Ta5NbC3 (Cm) by mBEEF → volume 13.5 Å³ per atom
Ca<sub>3</sub>Ag (No. 221) by r2SCAN meta-GGA → volume 32.1 Å³ per atom
Ni<sub>3</sub>AgAu<sub>2</sub>In<sub>6</sub> (No. 148) by BEEF-vdW → volume 21.2 Å³ per atom
Al<sub>3</sub>BSbAs<sub>3</sub> (No. 38) by DFT-LDA → volume 21.2 Å³ per atom